{"compound": "TiTaCo2Al2Ni2", "space_group": "Cm", "method": "EAM (force field)", "remark": "doubtful: it relaxed to a cell whose proportions differ from the given one's by over 8%", "bulk elastic modulus [GPa]": 130}
{"compound": "RhGa₄ (001)", "space_group": "P4̄2₁c", "system": "13.0 Å thick film", "method": "DFT (PBEsol)", "DOS within ~0.2 eV of EF [states/eV per atom]": 0.303}
{"compound": "Pt₃Ag₃Te₈", "space_group": "R3̄m", "method": "DFT (PBEsol)", "DOS within ~0.4 eV of EF [states/eV per atom]": 0.525}
{"compound": "AgCu₄Zn₈", "space_group": "C2/m", "system": "In(Zn) center (12-fold site), on 1 of 16 sublattice sites", "method": "hybrid DFT (HSE06)", "DOS within ~0.4 eV of EF [states/eV per atom]": 0.153}
{"compound": "Zr₃NbN₃", "space_group": "Cmcm", "method": "DFT (PBEsol)", "DOS within ~0.4 eV of EF [states/eV per atom]": 0.458, "modulus of rigidity (Hill average) [GPa]": 110.6, "polycrystalline Young's modulus (Hill) [GPa]": 287.1, "Poisson's ratio from the Hill-averaged bulk and shear moduli": 0.298, "longitudinal acoustic velocity (polycrystalline average) [km s⁻¹]": 7.171, "shear sound speed (polycrystalline) [km s⁻¹]": 3.848}
{"compound": "Cd₃Zn₃S₂Se₄", "space_group": "Pm", "system": "Cl(S) center (next to 2 Cd and 2 Zn), on 1 of 4 sublattice sites", "method": "DFT (PBEsol)", "substitution energy [eV]": 0.9}
{"compound": "Sr₄Zn", "space_group": "Pm3̄m", "system": "Al(Zn) center, on 1 of 8 sublattice sites", "method": "BEEF-vdW", "substitution energy [eV]": 0.6}
{"compound": "Cu₂SnBr₆", "space_group": "R3̄", "method": "PET-OMAD-S+D3(BJ) (machine-learned potential)", "lowest ω_opt(Γ) (< 0 if imaginary) [1/cm]": 38.58}